[LAK on r2SCAN geometries] amorphous phase of In-Ga-Zn-O with 1:1:4 cation stoichiometry, O atom (bonded to 1 In, 1 Ga and 1 Zn; 3.27 Å from the defect) at interstitial H (charge +1; as a hydroxyl; nearest metals Zn at 2.3 Å, Ga at 2.4 Å, Ga at 2.7 Å, Zn at 2.8 Å and Zn at 3.2 Å) (remark: such values missed their lab check; a learned potential made the glass; includes a lasting rearrangement of the glass): ¹⁷O quadrupolar coupling constant C_Q = 5.22 MHz
[r2SCAN with semicore states] amorphous InGaZnO₄ generated with a cooling rate of 270 K/ps, O atom (bonded to 1 In and 3 Zn at 1.89 to 2.14 Å), melt-quench model no. 4, without defects (remark: such values missed their lab check; a learned potential made the glass; the sign means little, as η is near 1): ¹⁷O quadrupolar coupling constant C_Q = -1.37 MHz
[r2SCAN] amorphous phase of In-Ga-Zn-O with 4:2:3 cation stoichiometry, O atom (bonded to 2 In and 1 Ga; 2.79 Å from the defect) at interstitial H (charge -1; as H on metal; nearest metals In at 1.8 Å, Zn at 2.3 Å, In at 2.8 Å, Zn at 3.0 Å and Zn at 3.1 Å) (remark: such values missed their lab check; a learned potential made the glass; usually not the lowest form at this charge): ¹⁷O quadrupolar coupling constant C_Q = 4.52 MHz, EFG tensor asymmetry = 0.41
[HSE06 on r2SCAN geometries] amorphous indium gallium oxide with an atomic In:Ga ratio of 1:5, O atom (bonded to 1 In and 2 Ga at 1.86 to 2.16 Å), melt-quench model no. 2, without defects (remark: such values missed their lab check; a learned potential made the glass): ¹⁷O quadrupolar coupling constant C_Q = 5.89 MHz
[LAK on r2SCAN geometries] amorphous phase of In-Ga-Zn-O with 1:3:2 cation stoichiometry, O atom (bonded to 1 In and 2 Ga; 2.46 Å from the defect) at an O vacancy (charge 0; the missing O was bonded to 2 In and 1 Ga; nearest metals In at 1.6 Å, Ga at 1.9 Å, In at 2.0 Å, Ga at 3.2 Å and Ga at 3.2 Å) (remark: such values missed their lab check; a learned potential made the glass): ¹⁷O quadrupolar coupling constant C_Q = 5.09 MHz
[HSE06 on r2SCAN geometries] amorphous phase of In-Ga-Zn-O with 3:1:2 cation stoichiometry, O atom (bonded to 3 In and 1 Ga at 1.88 to 2.29 Å), melt-quench model no. 5, without defects (remark: such values missed their lab check; a learned potential made the glass): ¹⁷O quadrupolar coupling constant C_Q = 1.90 MHz
[LAK on r2SCAN geometries] amorphous phase of In-Ga-Zn-O with 2:1:1 cation stoichiometry, O atom (bonded to 2 In and 1 Ga at 1.94 to 2.22 Å), melt-quench model no. 6, without defects (remark: such values missed their lab check; a learned potential made the glass): ¹⁷O quadrupolar coupling constant C_Q = 2.83 MHz
[LAK on r2SCAN geometries] amorphous phase of In-Ga-Zn-O with 10:1:1 cation stoichiometry, O atom (neighbours In at 2.10 Å (which has 4 O), In at 2.15 Å (6 O), In at 2.26 Å (6 O), In at 2.39 Å (4 O); 2.53 Å from the defect) at interstitial H (charge -1; as H on metal; nearest metals In at 1.8 Å, In at 2.7 Å, In at 2.7 Å, In at 3.1 Å and In at 3.1 Å) (remark: such values missed their lab check; a learned potential made the glass; usually not the lowest form at this charge): ¹⁷O quadrupolar coupling constant C_Q = 2.10 MHz, EFG tensor asymmetry = 0.32
[HSE06 on r2SCAN geometries] amorphous Ga₂O₃ (a-Ga₂O₃), O atom (bonded to 3 Ga; 3.07 Å from the defect) at interstitial H (charge +1; as a hydroxyl; nearest metals Ga at 2.3 Å, Ga at 2.3 Å, Ga at 2.8 Å, Ga at 2.8 Å and Ga at 3.2 Å) (remark: such values missed their lab check; a learned potential made the glass): ¹⁷O quadrupolar coupling constant C_Q = 5.92 MHz
[LAK on r2SCAN geometries] amorphous In-Zn oxide (In:Zn = 1:1), O atom (bonded to 4 In; 2.89 Å from the defect) at an O vacancy holding two H (charge +2; as one H on metal and a hydroxyl; the missing O was bonded to 4 In; nearest metals In at 2.0 Å, In at 2.1 Å, In at 2.4 Å, In at 2.6 Å and In at 3.5 Å) (remark: such values missed their lab check; a learned potential made the glass; the sign means little, as η is near 1): ¹⁷O quadrupolar coupling constant C_Q = 1.16 MHz
[r2SCAN with semicore states] amorphous phase of In-Ga-Zn-O with 4:1:1 cation stoichiometry, O atom (bonded to 3 In and 1 Ga at 1.98 to 2.29 Å), melt-quench model no. 4, without defects (remark: such values missed their lab check; a learned potential made the glass): ¹⁷O quadrupolar coupling constant C_Q = -1.69 MHz
[LAK on r2SCAN geometries] amorphous Ga-Zn oxide (Ga:Zn = 1:5), O atom (bonded to 1 Ga and 2 Zn; 3.19 Å from the defect) at an O vacancy (charge +2; the missing O was bonded to 1 Ga and 3 Zn; nearest metals Zn at 2.1 Å, Zn at 2.2 Å, Zn at 2.3 Å, Ga at 2.4 Å and Zn at 3.5 Å) (remark: such values missed their lab check; a learned potential made the glass; includes a lasting rearrangement of the glass): ¹⁷O quadrupolar coupling constant C_Q = 4.45 MHz
[HSE06 on r2SCAN geometries] amorphous indium zinc oxide with an atomic In:Zn ratio of 1:3, O atom (bonded to 1 In and 3 Zn; 3.40 Å from the defect) at an O vacancy (charge +2; the missing O was bonded to 2 In and 2 Zn; nearest metals In at 2.1 Å, Zn at 2.6 Å, Zn at 2.6 Å, In at 2.7 Å and Zn at 3.2 Å) (remark: such values missed their lab check; a learned potential made the glass; includes a lasting rearrangement of the glass): ¹⁷O quadrupolar coupling constant C_Q = -2.61 MHz
[r2SCAN] amorphous In₂O₃ (a-In₂O₃), O atom (bonded to 3 In; 2.92 Å from the defect) at an O vacancy holding one H (charge +1; as H on metal; the missing O was bonded to 3 In; nearest metals In at 1.6 Å, In at 2.2 Å, In at 2.4 Å, In at 3.1 Å and In at 3.8 Å) (remark: such values missed their lab check; a learned potential made the glass; includes a lasting rearrangement of the glass): ¹⁷O quadrupolar coupling constant C_Q = 4.21 MHz, EFG tensor asymmetry = 0.13
[LAK on r2SCAN geometries] amorphous In-Ga-Zn oxide (In:Ga:Zn = 5:1:6), O atom (bonded to 3 In; 3.49 Å from the defect) at an O vacancy holding two H (charge +2; as one H on metal and a hydroxyl; the missing O was bonded to 3 In; nearest metals In at 2.0 Å, In at 2.3 Å, In at 2.6 Å, In at 2.9 Å and In at 3.3 Å) (remark: such values missed their lab check; a learned potential made the glass): ¹⁷O quadrupolar coupling constant C_Q = 3.34 MHz
[r2SCAN with semicore states] amorphous In-Ga-Zn oxide (In:Ga:Zn = 2:2:1), O atom (bonded to 1 In, 2 Ga and 1 Zn at 1.89 to 2.45 Å), defect-free, quenched sample 4 (remark: such values missed their lab check; a learned potential made the glass): ¹⁷O quadrupolar coupling constant C_Q = 3.67 MHz
[HSE06 on r2SCAN geometries] amorphous indium zinc oxide with an atomic In:Zn ratio of 1:5, O atom (bonded to 4 Zn; 3.97 Å from the defect) at an O vacancy (charge +2; the missing O was bonded to 4 Zn; nearest metals Zn at 2.1 Å, Zn at 2.5 Å, Zn at 2.6 Å, Zn at 2.7 Å and Zn at 3.7 Å) (remark: such values missed their lab check; a learned potential made the glass; includes a lasting rearrangement of the glass): ¹⁷O quadrupolar coupling constant C_Q = 2.67 MHz
[LAK on r2SCAN geometries] amorphous indium gallium oxide with an atomic In:Ga ratio of 3:1, O atom (bonded to 4 In at 2.09 to 2.46 Å), melt-quench model no. 2, without defects (remark: such values missed their lab check; a learned potential made the glass): ¹⁷O quadrupolar coupling constant C_Q = 1.34 MHz
[r2SCAN with semicore states] amorphous In-Ga-Zn oxide (In:Ga:Zn = 2:1:3), O atom (bonded to 1 In, 1 Ga and 2 Zn at 1.85 to 2.38 Å), defect-free, quenched sample 2 (remark: such values missed their lab check; a learned potential made the glass; the sign means little, as η is near 1): ¹⁷O quadrupolar coupling constant C_Q = 3.33 MHz
[LAK on r2SCAN geometries] amorphous In-Ga-Zn oxide (In:Ga:Zn = 2:1:2), O atom (bonded to 1 Ga and 3 Zn; 3.37 Å from the defect) at an O vacancy (charge 0; the missing O was bonded to 2 In and 2 Zn; nearest metals Zn at 1.6 Å, Zn at 1.7 Å, In at 1.9 Å, In at 2.6 Å and Ga at 3.4 Å) (remark: such values missed their lab check; a learned potential made the glass): ¹⁷O quadrupolar coupling constant C_Q = -1.88 MHz
[LAK on r2SCAN geometries] amorphous phase of In-Ga-Zn-O with 5:1:3 cation stoichiometry, O atom (bonded to 4 In; 2.63 Å from the defect) at interstitial H (charge -1; as H on metal; nearest metals In at 1.9 Å, In at 1.9 Å, In at 2.5 Å, In at 2.8 Å and Zn at 3.3 Å) (remark: such values missed their lab check; a learned potential made the glass; usually not the lowest form at this charge): ¹⁷O quadrupolar coupling constant C_Q = -2.10 MHz
[r2SCAN] amorphous phase of In-Ga-Zn-O with 1:2:1 cation stoichiometry, O atom (bonded to 3 Ga; 2.88 Å from the defect) at an O vacancy (charge +2; the missing O was bonded to 1 In and 2 Ga; nearest metals In at 1.8 Å, Ga at 2.1 Å, Ga at 2.9 Å, Zn at 3.2 Å and Ga at 3.3 Å) (remark: such values missed their lab check; a learned potential made the glass): ¹⁷O quadrupolar coupling constant C_Q = 3.39 MHz, EFG tensor asymmetry = 0.84
[LAK on r2SCAN geometries] amorphous phase of In-Ga-Zn-O with 3:1:1 cation stoichiometry, O atom (bonded to 2 In and 1 Ga; 3.92 Å from the defect) at interstitial H (charge +1; as a hydroxyl; nearest metals In at 2.6 Å, In at 2.6 Å, In at 3.0 Å, Ga at 3.2 Å and In at 3.8 Å) (remark: such values missed their lab check; a learned potential made the glass): ¹⁷O quadrupolar coupling constant C_Q = 3.88 MHz